Computed values

alpha-quartz germanium dioxide was studied in r²SCAN, quasi-harmonic to first order, where its mean linear thermal expansion at 300 K by r2SCAN equals 8.1 10⁻⁶/K, its mean linear thermal expansion from 300 to 1000 K by r2SCAN equals 9.6 10⁻⁶/K, its mean Grüneisen parameter at 300 K by r2SCAN equals 0.45, its thermal pressure coefficient at 300 K by r2SCAN equals 0.95 MPa/K, its thermal expansion along a at 300 K by r2SCAN equals 11.0 10⁻⁶/K and its thermal expansion along b at 300 K by r2SCAN equals 11.0 10⁻⁶/K. As measured, GeO2 (amorphous) has a linear thermal expansion coefficient of 7.7 10⁻⁶/K (mean coefficient) and a Grüneisen parameter of 0.2 (293 K). As measured, GeO2 (rutile, P42/mnm) has a linear thermal expansion coefficient of 6.1 10⁻⁶/K (in the basal plane, 298 K).

Within r²SCAN+rVV10, Cs6SnO (C2/m) is found to have a barrier to sliding of 1.24 meV/Å² and a barrier to sliding, at the harder gap if there are two of 1.24 meV/Å².

The (10-10) face of RaCu2TiS4 (P3121) was studied in r²SCAN+rVV10 (remark: about 1.2 eV more on a face of like energy), where its semilocal electron affinity equals 2.76 eV and its semilocal ionisation energy equals 4.07 eV.

The (0001) face of Li2CuP (P63/mmc) was studied in r2SCAN, where its surface energy equals 0.45 J/m2.